r²SCAN+U shifted to the HSE06 gap predicts that monoclinic Na$_3$FeIn$_2$O$_6$ (space group No. 12) has a direct absorption onset at α = 1 μm⁻¹ of 3.84 eV, a computed excess of the optical onset over the energy gap of 0.25 eV, a direct absorption onset at α = 10 μm⁻¹ of 4.42 eV, an α$_{dir}$(589 nm) of 0.00 per μm and a theoretical maximum power conversion efficiency of a 0.5 μm thick solar cell from direct absorption of 0.2 %.
r²SCAN shifted to the HSE06 gap gives trigonal BaTmNpO$_6$ (space group No. 163) a refractive index n (λ → ∞) of 1.96, an electronic part of the relative permittivity (ε$_{el}$) of 3.85, a refractive index n (λ = 589 nm) of 2.02, a long-wavelength birefringence of 0.118, a birefringence at 589 nm of 0.132 and a ν$_d$ of 20.
r²SCAN gives cubic NaLi$_2$Bi (space group No. 225) a cell volume per atom of 21.1 Å³ per atom.
r²SCAN+U predicts that Mg2InMoO6 (space group P1) has a m(Mo) of 0.50 μB.
r²SCAN gives rhombohedral SrMgAg$_4$Al$_2$ (space group No. 166) a (ρλ)_max (worst transport axis) of 19.6 ×10⁻¹⁶ Ω m².
r²SCAN+U gives monoclinic Zn$_2$V$_3$O$_8$ (space group No. 12) a splitting between the top valence band and the next same-spin band of 0.00 eV.
r²SCAN gives monoclinic Ca$_3$La$_2$Rh$_2$ (space group No. 12) (remark: metallic, and in good metals electrons carry most of the heat) a B/G ratio of 1.85, a longitudinal elastic wave velocity (v$_l$) of 3.41 km s⁻¹, a v$_t$ of 1.91 km s⁻¹, a mean acoustic wave velocity of 2.13 km s⁻¹, a θ$_D$ of 203 K and a theoretical minimum κ$_L$ of 0.41 W/m·K.
r²SCAN predicts that Ba2CaPt7Al2 (space group R-3m) has a real part of the dielectric function at 633 nm of -2.7 and an ε″(633 nm) of 17.
r²SCAN gives CaFe4As12 (space group Im-3) a main component V$_{zz}$ of the EFG tensor at Ca of 0.00 ×10²¹ V/m², a main component V$_{zz}$ of the EFG tensor at Fe of 5.13 ×10²¹ V/m², a (V$_{xx}$ − V$_{yy}$)/V$_{zz}$ at the Fe site of 0.00, a main component V$_{zz}$ of the EFG tensor at As of -15.1 ×10²¹ V/m², a (V$_{xx}$ − V$_{yy}$)/V$_{zz}$ at the As site of 0.42 and a modulus of the arsenic nuclear quadrupole coupling e²Qq/h of 113 MHz.
r²SCAN gives orthorhombic Tm$_2$YbS$_4$ (space group No. 62) a first-neighbor distance r(Tm–S) of 2.67 Å and a first-neighbor distance r(Yb–S) of 2.82 Å.
r²SCAN predicts that hexagonal Y$_3$IrAl$_3$Sn$_2$ (space group No. 189) has a first-neighbor distance r(Ir–Al) of 2.67 Å, a first-neighbor distance r(Y–Ir) of 2.87 Å and a first-neighbor distance r(Al–Sn) of 2.92 Å.
r²SCAN shifted to the HSE06 gap predicts that monoclinic LiCaMoO$_4$Cl (space group No. 11) has a refractive index n (λ → ∞) of 1.76, an electronic part of the relative permittivity (ε$_{el}$) of 3.09, a refractive index n (λ = 589 nm) of 1.79, a long-wavelength birefringence of 0.017, a birefringence at 589 nm of 0.018 and a ν$_d$ of 34.
r²SCAN predicts that cubic La$_6$Pt$_{13}$Al$_4$ (space group No. 229) has an interband ε$_2$ at 3 eV of 13 and an interband ε$_2$ at 5 eV of 8.9.
r²SCAN shifted to the HSE06 gap + SOC gives tetragonal ordered Cs$_{0.6}$Na$_{0.4}$I$_{0.6}$Br$_{0.4}$ (space group No. 139) a direct absorption onset at α = 1 μm⁻¹ of 4.61 eV, a computed excess of the optical onset over the energy gap of 0.27 eV, a direct absorption onset at α = 10 μm⁻¹ of 5.46 eV, an α$_{dir}$(589 nm) of 0.00 per μm and a theoretical maximum power conversion efficiency of a 0.5 μm thick solar cell from direct absorption of 0.0 %.
r²SCAN+U gives rhombohedral Co$_{10}$Ge$_3$O$_{16}$ (space group No. 166) a N$_V$ (300 K) of 2.2e+20 cm^-3, a splitting between the top valence band and the next same-spin band of 0.03 eV and an energy separation between the spin-up and spin-down valence-band maxima of 0.06 eV.
r²SCAN+rVV10 predicts that orthorhombic SrSn$_2$S$_4$ (space group No. 62) has an electron effective mass along c of 0.49 m_0, an electron mass parallel to the b-axis of 0.79 m_0 and an electron effective mass along a of 2.3 m_0.
r²SCAN gives hexagonal NdZnIn (space group No. 194) a (ρλ)_max (worst transport axis) of 45.4 ×10⁻¹⁶ Ω m².
r²SCAN gives BaIr2Al2 (space group P4/nmm) a first-neighbor distance r(Ir–Al) of 2.48 Å and a first-neighbor distance r(Ba–Ir) of 3.36 Å.
r²SCAN+rVV10 predicts that tetragonal Sn$_2$SbSe (space group No. 123) has a first-neighbor distance r(Sn–Sb) of 3.01 Å and a first-neighbor distance r(Sn–Se) of 3.01 Å.
r²SCAN+rVV10 gives monoclinic LaAgSn$_2$Te$_4$ (space group No. 10) a C$_{44}$ of 30.9 GPa, a C$_{55}$ of 29.8 GPa, a C$_{66}$ of 18.9 GPa, a C$_{15}$ of -13.5 GPa, a C$_{25}$ of 11.2 GPa and a C$_{35}$ of -0.2 GPa.
r²SCAN gives half-Heusler ZrCoSb (space group F-43m) a VB1–VB2 splitting of 0.00 eV.
r²SCAN+U gives PrCrO4 (space group I41/amd) a splitting between the top valence band and the next same-spin band of 2.24 eV.
r²SCAN+rVV10 gives La8Bi4AsTe3 (space group R-3m) a La 5d PDOS at E$_F$ (states/eV/La atom) of 0.62, a La 4f PDOS at E$_F$ (states/eV/La atom) of 0.11, a Bi 6s PDOS at E$_F$ (states/eV/Bi atom) of 0.002, a Bi 6p PDOS at E$_F$ (states/eV/Bi atom) of 0.10, an As 4s PDOS at E$_F$ (states/eV/As atom) of 0.002 and an As 4p PDOS at E$_F$ (states/eV/As atom) of 0.070.
r²SCAN predicts that Y3Ni8Ir (space group R-3m) has a magnetization M of 0.19 μ_B/atom.